Computed values

## orthorhombic LaInO3 (Pnma, #62)
DFT (r2SCAN) results
K_0: 159 GPa